PBEsol predicts that the neutral point defect v$_\text{Te}$ in michenerite (BiPdTe) (24-atom cell, chemical potentials of the pure elements) has an E$_{f}$ of 2.03 eV.
r2SCAN gives Ni substituting for Pt (4-fold site) in Y2Pt3ZnGa4 (space group C222) (1 in 9) a D(E) averaged from about 0.4 eV below to about 0.4 eV above E$_{F}$ of 0.467 states/eV per atom.
LDA gives a (11-20)-oriented CaHgI2 surface (space group R-3m, rhombohedral) (d_slab = 6.6 Å) a calculated band gap E$_{g}$ of 3.30 eV.
r2SCAN+SOC gives the WV(101) surface (space group P4/nmm) (8.2 Å thin film) (remark: doubtful: it includes the strain energy of another functional's geometry) a specific surface energy of 3.30 J m-2.
r2SCAN gives the InZr$_{5}$(100) surface (space group Cmmm) (4.4 Å thin film) a mean nearest-neighbour (NN) spacing of 2.974 Å, a film thickness (nucleus to nucleus) of 2.181 Å and a minimum atomic pair distance r$_{min}$ of 2.965 Å.
r2SCAN predicts that the (110) surface of Co2Ni (space group I4/mmm) (3.4 Å film) has an electron work function of 4.63 eV.
LDA predicts that a sheet of PbGe2Br6 (space group C2/m) (1 layer) has an orientationally averaged effective hole mass (harmonic average) of 1.461 m_0.
mBEEF gives PdCoLa$_{2}$C (space group P4/mmm) a cell volume per atom of 20.0 Å3/atom.
SevenNet-0 (machine-learned potential) gives the neutral point defect Pd$_\text{As}$ in Pd$_{5}$CoAs (space group P4/mmm) (28-atom cell, chemical potentials of the pure elements) an E$_{f}$ of 1.87 eV.
HSE06 gives MgMn2Rh3 (space group P4/mmm) a D(E) averaged from about 0.2 eV below to about 0.2 eV above E$_{F}$ of 0.510 states/eV per atom, a DOS spin polarization near E$_{F}$ of 25.21 % and a largest atomic spin magnetic moment of 4.223 Bohr magnetons.
Stillinger-Weber (force field) gives Hg$_{2}$CdSSe$_{2}$ (space group Cmc2$_{1}$) a cell volume per atom of 27.0 Å3/atom.
PBEsol gives the point defect Ga$_\text{Sb}$ in AmSb (space group R$\bar{3}$m) (sublattice concentration 1/14) (remark: doubtful) a D(E) averaged from about 0.4 eV below to about 0.4 eV above E$_{F}$ of 2.363 states/eV per atom.